NPtTi2V in Cmmm; PBEsol+DMFT; largest paramagnetic-state d-shell local moment at long times: 0.675 Bohr magnetons; largest instantaneous d-electron local moment: 1.963 Bohr magnetons; mass enhancement m*/m: 1.604
beta-selenium dioxide, Fe atom occupying a Se lattice site (FeSe) (site 1 of 2), 25% Fe doping; PBEsol+DMFT; largest paramagnetic-state d-shell local moment at long times: 3.782 Bohr magnetons; largest instantaneous d-electron local moment: 3.905 Bohr magnetons
Cu5Ni4 in I4/mmm; PBEsol+DMFT; largest paramagnetic-state d-shell local moment at long times: 0.241 Bohr magnetons; largest instantaneous d-electron local moment: 0.996 Bohr magnetons
MnNbRu2 in P4/mmm, Re atom occupying a Mn lattice site (ReMn), 1 of 8 replaced; PBEsol+DMFT; largest paramagnetic-state d-shell local moment at long times: 3.569 Bohr magnetons; largest instantaneous d-electron local moment: 3.737 Bohr magnetons